DFT results

PBE predicts that BaGaSiH (P3m1) has a volumetric mass density of 4.68 g cm⁻³, a signed distance to the hull of all other phases (positive above) of -7 meV/atom and a cohesive energy of the solid of 3.27 eV per atom. r²SCAN+rVV10 predicts that HgPd₂Te (#225) has a volumetric mass density of 12.10 g cm⁻³, a cohesive energy of the solid of 3.15 eV per atom and a density of states at the Fermi level of 0.526 per eV per atom.